Computed values

ordered Mg1.5Zn0.5Au (P4/mmm, #123) by r²SCAN → length of lattice vector a 3.306 Å, unit-cell edge length c 9.580 Å, ρ 8.439 g/cm^3, mean nearest-neighbor separation 2.815 Å
SbTeCl (C2/m, #12) by r2SCAN+D3(BJ) → theoretical minimum direct band gap 1.302 eV